First-principles data

| crystal | space group | system | theory | electron affinity (EA) [eV] |
|---|---|---|---|---|
| SrCo2N2 | #140 | (100) slab, film 6.0 angstroms in thickness | HISS | 2.1 |
| In3Al2NP4 | #8 | (010) slab, film 7.8 angstroms in thickness | r²SCAN+rVV10 | 3.9 |
| Li6S2Se | #139 | (101) slab, film 4.0 angstroms in thickness | vdW-DF | 1.4 |
| Al2SSe2 | #44 | (100) slab, film 11.4 angstroms in thickness | HSE06 | 3.6 |
| YScCTe | #186 | (11-20) slab, film 7.3 angstroms in thickness | GAM | 3.3 |
| TlI3 | #62 | (001) slab, film 19.1 angstroms in thickness | HSE06 | 4.1 |
| Mg2Zn3S5 | #44 | (100) slab, film 5.8 angstroms in thickness | PBEsol | 3.3 |
| 2H-CdI2 | #164 | two-dimensional structure, 2-layer stack | rev-vdW-DF2 | 4.2 |